{"formula": "monoclinic HfO2", "sg": "P21/c", "case": "Mg on Hf's site next to a vacancy of O, on the O site with 3 Hf neighbours at a mean 2.08 Å, net spin 0 μB at charge 0 and 1 μB at charge -1, in a metastable form at charge 0", "xc": "HSE06 + one-dimensional multiphonon theory", "remark": "from an extrapolated curve; such values missed their lab check badly, and real capture can be far faster", "direct NMP electron capture cross section, 300 K, charge state 0 [cm²]": 2.3e-15, "direct NMP electron capture cross section, 150 K, charge state 0 [cm²]": 3.5e-15, "direct NMP electron capture cross section, 450 K, charge state 0 [cm²]": 1.7e-15, "Cn (300 K, direct multiphonon capture, defect charge q = 0 before capture) [cm³/s]": 2.2e-08, "Ea of the electron capture cross section around 300 K, defect initially in charge state 0 [eV]": -0.02}
{"formula": "unmodified platinum (111)", "case": "ordered monolayer of the phosphonic acid C11H25O3P (R-PO(OH)2 → RPO3H* + ½ H2, R = undecyl)", "xc": "rev-vdW-DF2", "remark": "not checked against measurements; a small difference, which magnifies errors", "ΔE_rxn per additional molecule for a coverage change from 3.75 to 4.28 nm⁻² (exothermic if negative) [eV]": -1.3}
{"formula": "bare β-Ga2O3(010)", "case": "surface O atom (bonded to Ga, and to Mo of the adsorbate; 1.1 Å above the adsorbate-free surface's top heavy atom) beside reacted MoO2Cl2 (split into ClMoO2 (on Ga and O) and Cl (on Ga)), coverage 0.73 per nm²", "xc": "PBEsol ΔSCF on r²SCAN+rVV10 geometries", "remark": "its lab check passed, but had no case like this; the surface is metastable, as it has a lower form; other products may be lower", "BE(O 1s) relative to E_vac of the surface prior to adsorption (single-line experimental calibration) [eV]": 536.92, "XPS chemical shift of O 1s from the substrate component [eV]": 0.50}
{"formula": "α-arsenic telluride", "sg": "C2/m, No. 12", "case": "Pd at an interstitial site (Pd_i), chemical potentials referenced to the elemental phases", "xc": "HSE06", "remark": "a lower state may be missing; a hybrid suits this metal reservoir poorly; not checked against measurements", "ΔHf (EF = E_VBM + Eg/2) [eV]": -0.22, "most stable charge state with the Fermi level at midgap [e]": 0.00, "E_f(q = +2, EF = E_VBM) [eV]": -0.46, "E_f(q = +1, EF = E_VBM) [eV]": -0.38, "E_f(q = 0, EF = E_VBM) [eV]": -0.22}
{"formula": "B1 lead selenide", "case": "Be at the Pb position (Be_Pb), chemical potentials referenced to the elemental phases", "xc": "HSE06", "remark": "not checked against measurements", "ΔHf (EF = E_VBM + Eg/2) [eV]": 0.39, "most stable charge state with the Fermi level at midgap [e]": 0.00, "E_f(q = 0, EF = E_VBM) [eV]": 0.39}
{"formula": "Ba/Nb co-substituted Pca2₁ ZrO2 (Ba on 6.25% of cation sites, Nb on 12.5% of cation sites)", "case": "cell relaxed to zero stress, single Zr26Nb4Ba2O64 SQS, all units switched together through Pbcm, oxygen penetrating the cation planes", "xc": "PBEsol", "remark": "not checked against measurements", "transition-state energy for polarization switching, relative to the initial polar state [meV per formula unit]": 76.2, "E_reversed − E_initial (dopants fixed in place) [meV per formula unit]": 1.5, "half of the polarisation reversal 2P_s along the c-axis [μC cm⁻²]": 63.8}
{"formula": "O vacancy close to the SiO2/GaN interface for the two polar orientations of GaN", "case": "3.0 Å into the amorphous SiO2 from interface 1, the Ga face, (0001), of GaN against SiO2, total charge 0, reaction: among the atoms of Si-Si + a free H atom, a step that breaks Ga-O and forms Si-H", "xc": "LC-ωPBE", "remark": "one path at one site in one model; a more direct path may be much lower; the start was held apart, and is no minimum; a doubtful saddle; no saddle lies above both ends; not checked against measurements", "activation energy of the forward reaction [eV]": 0.00}
{"formula": "reaction Al(N(CH3)2)3* → Al(N(CH3)2)2* + N(CH3)2* on Al-terminated θ-CuAl2(001) precovered with 6.6 I per nm²", "case": "slab cell with a surface area of 1.83 nm²", "xc": "rev-vdW-DF2", "remark": "this method missed its lab check on clean surfaces' barriers; the surface itself rearranges; only an estimate, as no saddle converged; further bonds break past the saddle", "intrinsic activation energy of the surface step, from the adsorbed reactant [eV]": 4.00, "transition-state level on the energy profile, with the gas-phase reactant as zero [eV]": 3.26}
{"formula": "amorphous In-Ga-Zn oxide (In:Ga:Zn = 2:3:1)", "case": "O atom (bonded to 2 In and 1 Ga; 3.14 Å from the defect) at an O vacancy (charge +2; the missing O was bonded to 1 In and 2 Ga; nearest metals Ga at 2.0 Å, In at 2.0 Å, Ga at 3.0 Å, Ga at 3.1 Å and Ga at 3.5 Å)", "xc": "r2SCAN", "remark": "such values missed their lab check; a learned potential made the glass", "¹⁷O quadrupolar coupling constant C_Q [MHz]": 4.59, "EFG tensor asymmetry": 0.24}
{"formula": "a-GaZnO (Ga:Zn = 5:1)", "case": "O atom (bonded to 3 Ga; 2.64 Å from the defect) (the lower in coupling of 2 such) at an O vacancy with one H 4.0 Å away (charge +1; as H on metal; the missing O was bonded to 3 Ga; the metals nearest to the vacant site are Ga at 1.7 Å, Ga at 2.1 Å, Ga at 2.4 Å, Ga at 3.0 Å and Ga at 3.4 Å)", "xc": "HSE06 on r²SCAN geometries", "remark": "such values missed their lab check; a learned potential made the glass; includes a lasting rearrangement of the glass", "¹⁷O quadrupolar coupling constant C_Q [MHz]": 4.98}
{"formula": "bixbyite yttrium oxide", "case": "N at the O position adjacent to Ca at the Y position (N_O–Ca_Y), C1-symmetric defect with net charge +3", "xc": "r2SCAN", "mean N–O distance (defect N to 2 O neighbours) [Å]": 1.372, "net integrated spin magnetization [μB]": 1}
{"formula": "shorted MIM capacitor with a wurtzite Al0.67Sc0.33N(0001) dielectric and Mo(110) electrodes", "case": "8 cation planes thick, ordered alloy with zigzag chains of the rarer cation, bcc Mo strained to fit the film, single domain, with Y in place of all the outermost cations at its top interface, polarized toward the top interface", "xc": "r²SCAN+rVV10", "remark": "not checked against measurements; an interface reacted", "through-thickness electric field in the film (positive along P, negative against it) [MV/cm]": 4.1}
{"formula": "reaction Hf(CH3)2(Cp)* → Hf(CH3)2* + (Cp)* on Hf/N-terminated HfN(100)", "xc": "harmonic transition-state theory on optB88-vdW//rev-vdW-DF2", "remark": "the same calculation in rev-vdW-DF2 missed its lab check on barriers; a much lower path may exist; no saddle, and the path may rise further", "log10 of the rate constant of the forward reaction in s⁻¹ at 200 °C": -6.7, "log10 of the rate constant of the forward reaction in s⁻¹ at 300 °C": -3.1, "log10 of the rate constant of the forward reaction in s⁻¹ at 400 °C": -0.7, "300 °C reverse rate constant per site at unit coverages, log10(k/s⁻¹)": -0.4}
{"formula": "rutile tin dioxide", "case": "Cr at the Sn position (Cr_Sn), spin state with total moment 2 μB for defect charge +2 and 1 μB for defect charge +1", "xc": "HSE06", "remark": "the spin is unsure; from an extrapolated curve; such values missed their lab check", "reorganisation energy λ for q = +2, starting at the q = +1 equilibrium geometry [eV]": 1.15, "dimensionless Huang–Rhys coupling constant S for the defect relaxing in charge state +2 from its charge +1 geometry": 38}
{"formula": "NH* + O* → OH* + N* step on the Co/Si-terminated (110) facet of CoSi2", "xc": "harmonic transition-state theory on RPBE//rev-vdW-DF2", "log10 of the forward rate coefficient in s⁻¹ per surface site at 200 °C, for unit coverages of the reactants": -3.0, "log10 of the forward rate coefficient in s⁻¹ per surface site at 300 °C, for unit coverages of the reactants": -0.3, "log10 of the forward rate coefficient in s⁻¹ per surface site at 400 °C, for unit coverages of the reactants": 1.6, "300 °C reverse rate constant per site at unit coverages, log10(k/s⁻¹)": 12.7}
{"formula": "Si_Hf point defect close to the interface of amorphous HfO2 on amorphous InGaZn4O7", "case": "at a depth of 2.5 Å in amorphous HfO2 from interface 1, 7-fold coordinated by O", "xc": "r2SCAN", "remark": "one site in one model; includes a wider rearrangement of the stack; involves a charge at which the stack's own anions bond to each other; not converged with the cell's size; the same calculation in HSE06 missed its lab check", "effective correlation energy U for defect charge q = +1 [eV]": -0.16}
{"formula": "(101) surface of α-cristobalite (SiO2) with 4.9 F nm⁻²", "case": "one impact of a neutral 25 eV Ar atom, 0° incidence (along the normal), aimed 0.1 Å from the top Si atom, passing an F 1.3 Å above the top at 0.72 Å and an Si 0.1 Å below the top at 0.10 Å, slab temperature 0 K", "xc": "RPBE molecular dynamics", "remark": "not checked against measurements; one trajectory, not a mean", "final translational energy E_f of scattered Ar [eV]": 2.15, "retained energy fraction of reflected Ar [%]": 8.6}
{"formula": "the reaction cyclo[CCCHCHCHCH]* → cyclo[CCCCHCHCH]* + H* on Si/Ti-terminated Ti5Si3(0001)", "xc": "harmonic transition-state theory on optB88-vdW//rev-vdW-DF2", "remark": "the same calculation in rev-vdW-DF2 missed its lab check on barriers; the program warned about an electronic state", "log10 of the rate constant of the forward reaction in s⁻¹ at 200 °C": -0.1, "log10 of the rate constant of the forward reaction in s⁻¹ at 300 °C": 2.1, "log10 of the rate constant of the forward reaction in s⁻¹ at 400 °C": 3.7, "300 °C reverse rate constant per site at unit coverages, log10(k/s⁻¹)": -4.1}
{"formula": "solid Cr(C12H15N)(CO)3 (C12H15N has SMILES C=CCN1CC(C)c2ccccc21)", "case": "molecular crystal, SG P21/c, 4 f.u./primitive cell", "xc": "rev-vdW-DF2", "average Cr–C bond length [Å]": 2.112, "shortest O···H contact between neighbouring molecules [Å]": 2.23, "shortest C···H contact between neighbouring molecules [Å]": 2.69, "closest approach of carbon atoms in different molecules [Å]": 3.34, "shortest Cr···C contact between neighbouring molecules [Å]": 4.34}
{"formula": "beta-ZrF4 (100)", "case": "ligand transfer F* + AlCl(CH3)2 → Cl* + AlF(CH3)2, which hands Cl to a top Zr atom (originally bonded to 6 F), 1.54 nm² slab cell", "xc": "r²SCAN+rVV10", "remark": "not checked against measurements", "E(most strongly bound state found) − E(separated reactants) [eV]": -2.00, "ΔE (most strongly bound state found → separated products) [eV]": 2.04}
{"formula": "(001)-oriented polar orthorhombic Hf0.5Zr0.5O2 film (space group Pca2_1) between two short-circuited RuAl(110) electrodes", "case": "8 cation planes thick, ordered alloy, CsCl-type RuAl strained to the film, abrupt single-domain model, polarization referenced to cubic fluorite, 1/2 F added per outermost cation at the top interface, P pointing away from the top interface", "xc": "TASK on r²SCAN+rVV10 geometries", "remark": "not checked against measurements", "through-thickness electric field in the film (positive along P, negative against it) [MV/cm]": 1.6}
{"formula": "molybdenum monocarbide", "sg": "P-6m2, No. 187", "case": "interstitial Pt (Pt_i) diffusion", "xc": "PBEsol on r²SCAN geometries", "remark": "not checked against measurements", "in-plane migration barrier, (001) plane [eV]": 1.77, "activation energy for migration in three dimensions [eV]": 3.45, "transition-state solution energy of Pt, highest saddle, vs. elemental bulk Pt [eV]": 11.50, "true interstitial energy above the ground-state configuration on a host lattice site [eV]": 1.41, "Em for the direct interstitial mechanism, solute never residing on a host site [eV]": 2.36}
{"formula": "the first intermediate in the aqueous oxidation of the Si-Si bond of SiH2(NH2)-SiH3 (a cluster model of silicon-rich nitride) by HO2⁻", "case": "3 further explicit waters, etchant at 1 mol/L, multistep oxidation; at this point: with the bond whole", "xc": "ωB97M-V/SMD//B3LYP-D4", "WBI of the Si–Si bond to the leaving group": 0.96, "IAO-derived charge of the silicon center [e]": 0.71, "IAO partial charge of the leaving silicon atom [e]": 0.47}
{"formula": "fluorinated monoclinic ZrO2(-111), with 18.0 F per nm²", "case": "reaction Zr(hfac)* + 3 F* → Zr vacancy + ZrF3(hfac)(g) at a top Zr atom (originally bonded to 6 F; already out on the surface, 6.4 Å from its lattice site), in a rebuilt form of the surface, 1.33 nm² cell", "xc": "ωB97M-V//r²SCAN+rVV10", "remark": "not checked against measurements; the surface has many rebuilt forms, and lower ones may exist; the surface is metastable, as it has a lower form", "etch product desorption energy [eV]": 3.09}
{"formula": "gas-phase reaction Mo(MeCp)(CO)(NO) + C6H5OH → MoH(OC6H5)(MeCp)(CO)(NO)", "case": "second reactant: a molecular model of a phenolic hydroxyl; surface modeled: an oxidised carbon mask, or a resist", "xc": "transition-state theory with Eckart tunneling on ωB97M-V//ωB97X-D3(BJ)", "remark": "not checked against measurements; overstated, as the saddle lies below the reactants", "log₁₀[k∞(100 °C)/(cm³ molec⁻¹ s⁻¹)]": -14.8, "log₁₀[k∞(200 °C)/(cm³ molec⁻¹ s⁻¹)]": -15.1, "log₁₀[k∞(300 °C)/(cm³ molec⁻¹ s⁻¹)]": -15.3, "log₁₀[k∞(400 °C)/(cm³ molec⁻¹ s⁻¹)]": -15.4}
{"formula": "a-InGaZnO (In:Ga:Zn = 1:1:2)", "case": "Zn atom (bonded to 4 O; 2.52 Å from the defect) at interstitial H (charge -1; as a hydroxyl; nearest metals Zn at 2.5 Å, Ga at 2.5 Å, Zn at 2.6 Å, Ga at 2.7 Å and Zn at 2.8 Å)", "xc": "r2SCAN", "remark": "such values missed their lab check; a learned potential made the glass; metals trap two of the electrons, and in HSE06 such forms are almost never as stable as charge +1; includes a lasting rearrangement of the glass", "nuclear quadrupole coupling constant C_Q of ⁶⁷Zn [MHz]": 12.1, "EFG tensor asymmetry": 0.49}
{"formula": "CuAu-ordered GaAlAs2", "sg": "P-4m2", "case": "Ce on Ga's site, an ordered alloy, with the pure elements as reservoirs", "xc": "rev-vdW-DF2 with HSE06 band edges", "remark": "not checked against measurements", "ΔHf (EF = E_VBM + Eg/2) [eV]": 0.76, "most stable charge state with the Fermi level at midgap [e]": 0.00}
{"formula": "a-InGaZnO (In:Ga:Zn = 2:1:3)", "case": "O atom (of a hydroxyl; neighbours Zn at 1.97 Å (which has 4 O), In at 2.14 Å (6 O); H at 1.004 Å; 1.0 Å from the defect) at interstitial H (charge -1; as a hydroxyl; nearest metals Zn at 2.3 Å, In at 2.5 Å, Zn at 2.6 Å, In at 2.8 Å and In at 2.8 Å)", "xc": "r²SCAN ΔSCF", "remark": "a learned potential made the glass; it may ionize in a larger cell; metals trap two of the electrons, and in HSE06 such forms are almost never as stable as charge +1; without the cell's charged background, about 0.2 eV higher per unit of positive charge", "XPS chemical shift ΔEb of the O 1s level relative to its mean in the defect-free film [eV]": 0.63}
{"formula": "Rh", "sg": "Fm-3m", "case": "interstitial N next to a vacancy of Rh", "xc": "r2SCAN", "remark": "not checked against measurements", "formation energy relative to the most stable N site [eV]": 0.94}
{"formula": "alpha-alumina", "sg": "R-3c, No. 167", "case": "oxygen divacancy (v_O–v_O), spin state with total moment 1 μB for defect charge -1 and 0 μB for defect charge -2", "xc": "HSE06", "charge-state transition level (−/2−) referenced to the VBM [eV]": 7.47, "charge-state transition level (−/2−) under the CBM [eV]": 0.64}
{"formula": "unmodified aluminum (111)", "case": "ordered monolayer of the thiol C11H24S (R-SH → RS* + ½ H2, R = undecyl), 4.15 molecules/nm², 2 per cell", "xc": "rev-vdW-DF2", "remark": "this kind of calculation missed its lab check; such changes were mostly too negative; a thicker slab binds a little more weakly", "overlayer-induced change in work function ΔW [eV]": -0.82}
{"formula": "cobalt", "sg": "Fm-3m, No. 225", "case": "freestanding nanowire (growth direction [110], diameter 0.99 nm), 18-atom repeat unit", "xc": "r²SCAN on rescaled PBEsol geometries", "remark": "this method missed its lab check on elements' work functions", "work function Φ [eV]": 4.50}